In experiments on LiBi4Nb3O14 (C2/c), the band gap is 3.0 eV.
Task: estimate the evGW0 from r²SCAN result for LiBi4Nb3O14 (#15).
Answer: E_g^dir (evGW₀) 4.43 eV

Task: estimate the an optimally tuned hybrid (PBE-based, with a spin-orbit correction) result for BaO3 (Aea2).
Answer: computed optimally tuned hybrid-functional separation between the lowest direct gap and the fundamental gap 0.00 eV

Q: What does r²SCAN+rVV10 give for the (30-1) surface of Mg2Sn2AsP3 (C2)?
A: The E_vac − E_VBM is 5.35 eV.

Q: What does r2SCAN give for SmPdGa (#62)?
A: The r2SCAN resistivity of a square wire of width 8 nm at 300 K, including any spin-orbit correction is 64.6 μΩ cm, the electron Drude lifetime τ_D at T = 300 K from r2SCAN, with spin–orbit correction if any is 6.7 fs, the phonon contribution to the resistivity at 77 K from Ziman's formula with the r2SCAN functional and any spin-orbit coupling (SOC) correction is 12.80 μΩ cm, the bare plasma frequency from the r2SCAN functional, after any correction for spin-orbit effects is 3.45 eV, the temperature coefficient of the phonon-limited resistivity at 300 K (r2SCAN, with any spin-orbit correction) is 0.344 % per K and the ratio of worst-direction to best-direction resistivity in r2SCAN, after any SOC correction is 1.77.

Q: What does r²SCAN, with independent particles give for Y3NiSn3 (#12)?
A: The imaginary part of the film's refractive index at 193 nm is 2.28 and the optical constant n of the film at a wavelength of 193 nm is 1.37.

Q: What does r2SCAN give for Ruddlesden–Popper Sr4V3O10?
A: The shear elastic modulus is 97 GPa and the Young's modulus E is 244 GPa.

Q: What does r2SCAN give for Zr3Ge (#86)?
A: The ratio of the two largest principal plasma energies (smaller/larger) is 0.76, the solar absorptance α_s (flat surface) is 44 %, the daylight transmittance at a film thickness of 10 nm is 27 %, the localized surface plasmon resonance quality factor −ε_1/ε_2 at 633 nm is 0.046, the reflectivity at 633 nm is 54 % and the reflectance difference between polarizations at 633 nm is 1 points.

Q: What does r²SCAN+rVV10 give for Al2SiTe (#122)?
A: The κ_ph,a (300 K, r2SCAN BTE) is 16.66 W m⁻¹ K⁻¹, the κ_ph(300 K) parallel to b from the Peierls–Boltzmann equation at the r²SCAN level is 16.66 W m⁻¹ K⁻¹, the lattice thermal conductivity along [001] at 300 K obtained by solving the BTE with r2SCAN force constants is 14.95 W m⁻¹ K⁻¹, the r2SCAN BTE mean free path Λ_50 at 50% thermal conductivity accumulation at 300 K is 195.4 nm, the r2SCAN-BTE orientationally averaged lattice thermal conductivity at 300 K in the isotopically pure limit is 16.90 W m⁻¹ K⁻¹ and the relative weight of four-phonon processes in the scattering of heat-conducting phonons at 300 K (r2SCAN Boltzmann transport) is 8.0 %.

Task: estimate the r²SCAN+rVV10 result for BaGa2I6 (#146).
Answer: magnetization M 0.00 μB per atom

Q: What does r2SCAN give for NbWB3 (131) (#63)?
A: The work function is 4.51 eV.

Q: What does r2SCAN give for gallium antimonide (#139)?
A: The average volume per atom is 23.7 A^3/atom.

Q: What does Boltzmann equation in r²SCAN, with Hf's mass set to 91.2 give for hafnium silicate (#141) (temperature: 300, mass of: Hf, mass: 91.2)?
A: The coherence fraction κ_C/(κ_P + κ_C) at 300 K from r2SCAN BTE calculations with one element's mass modified is 1.67 %, the four-phonon scattering fraction for heat-carrying modes at 300 K from the Boltzmann transport equation with r2SCAN and an altered atomic mass for one element is 3.4 %, the phonon mean free path at 50% cumulative lattice thermal conductivity at 300 K (BTE, r2SCAN, one element's mass changed) is 59.4 nm, the κ_L along a at 300 K (BTE, r2SCAN, one element's mass modified) is 21.92 W m⁻¹ K⁻¹, the b-direction κ_ph at 300 K from the Peierls–Boltzmann equation at the r²SCAN level, with one element assigned a different atomic mass is 21.92 W m⁻¹ K⁻¹ and the lattice thermal conductivity along the c axis at 300 K (BTE, r2SCAN, one element's mass modified) is 25.45 W m⁻¹ K⁻¹.